DFT results

WC gives In6 Pd2 Rh1 (P-3m1) a density of states within about 0.2 eV of the Fermi level of 0.437 states/eV per atom.

PBEsol predicts that the (001) surface of Au5Ag6Zn (Immm) (18.1 Å film) (remark: doubtful) has a density of states within about 0.2 eV of the Fermi level of 0.303 states/eV per atom.

r2SCAN predicts that the (010) surface of Pd5Sn (C2/m) (8.0 Å film) has a density of states within about 0.2 eV of the Fermi level of 0.690 states/eV per atom.

MS1 gives Ag4 Hf1 Sc1 (P4/mmm) a density of states within about 0.2 eV of the Fermi level of 0.408 states/eV per atom.

r2SCAN predicts that a (10-10) film of Pd2 Sc1 Sn1 (about 12 Å thick (on the ordered crystal's own axes)) has a density of states within about 0.2 eV of the Fermi level of 0.497 states/eV per atom.

HSE06 predicts that a Co1 Ga1 Ir1 Sc1(110) slab (F-43m) (10.7 Å film) has a density of states within about 0.2 eV of the Fermi level of 0.342 states/eV per atom and a largest spin moment on one atom of 1.806 μB.

r2SCAN gives a (110) film of Cu4Al (about 12 Å thick ({210} on the underlying cubic axes), with Ir for the outermost Cu) a density of states within about 0.2 eV of the Fermi level of 0.447 states/eV per atom.

r²SCAN+SOC gives a Cu4 Pd5 W1(110) slab (P4/mmm) (7.9 Å film) a density of states within about 0.2 eV of the Fermi level of 0.660 states/eV per atom.

LDA predicts that a Co3 Si2(0001) slab (P-3m1) (9.3 Å film) has a density of states within about 0.2 eV of the Fermi level of 0.786 states/eV per atom.

SG4 predicts that the (100) surface of YPd2Sn2 (P4/nmm) (6.6 Å film) has a density of states within about 0.2 eV of the Fermi level of 0.684 states/eV per atom.

HISS gives P1 Pt6 Y2 (R-3m) a density of states within about 0.2 eV of the Fermi level of 0.264 states/eV per atom.

PBEsol gives Fe2 Ni1 Pd3 (C2/m) a density of states within about 0.2 eV of the Fermi level of 0.918 states/eV per atom, a spin polarisation near the Fermi level of -67.96 %, a shear modulus (Hill average) of 84.08 GPa, a Young's modulus (Hill average) of 220.9 GPa, a largest spin moment on one atom of 3.067 μB and a Poisson's ratio (Hill average) of 0.313.

r2SCAN predicts that a (010) film of C5 Hf3 Nb1 V1 (about 9 Å thick (on the ordered crystal's own axes), with Ta for the outermost Nb) has a density of states within about 0.2 eV of the Fermi level of 0.193 states/eV per atom.

rev-vdW-DF2 gives an In3 Rh1 Sc3 Sn2(10-10) slab (P-62m) (6.3 Å film) a density of states within about 0.2 eV of the Fermi level of 0.765 states/eV per atom.

WC predicts that a Hf3 Si1(100) slab (I4/mmm) (8.2 Å film) has a density of states within about 0.2 eV of the Fermi level of 1.180 states/eV per atom.

HSE06 predicts that a (11-20) film of Li1 Se2 Zr1 (about 11 Å thick) has a density of states within about 0.2 eV of the Fermi level of 0.234 states/eV per atom.